Simulation summary

Ca$_{2}$La$_{4}$Sn$_{2}$CN [I4/mmm]
functional: LDA (VWN)
remark: doubtful: it includes the strain energy of another functional's geometry
energy of mixing from CaLa2SnN and CaLa2SnC in the P4/mmm structure: -4.476 meV/atom